Task: estimate the Boltzmann equation in r2SCAN result for orthorhombic silver indium disulfide.
Answer: r2SCAN BTE coherent share of κ_lat at 300 K 11.00 %, ratio of κ_L in the most conductive direction to that in the least conductive at 300 K (Boltzmann transport, r²SCAN) 1.21, lattice thermal conductivity along the least conductive direction at 300 K (BTE, r2SCAN) 0.84 W/(m K), mean relative phonon linewidth at 300 K (BTE, r2SCAN) 2.90 %, mean κ_lat at T = 300 K obtained by solving the phonon Boltzmann equation with r2SCAN force constants 0.92 W/(m K) and average lattice thermal conductivity at 300 K for a grain size of 20 nm (r2SCAN) 0.47 W/(m K)

Q: What does r2SCAN+rVV10 give for the (011) surface of Au3AsSe4 in Pmn21?
A: The surface energy σ is 0.32 J/m^2.

Task: estimate the r2SCAN meta-GGA result for Be2InSbN4 in Pmn21.
Answer: lattice thermal conductivity along the most conductive direction at 300 K (BTE, r2SCAN) 13.36 W/(m K)

Task: estimate the r2SCAN meta-GGA result for Ba7In3O2 in Cmmm.
Answer: E_f -1.26 eV per atom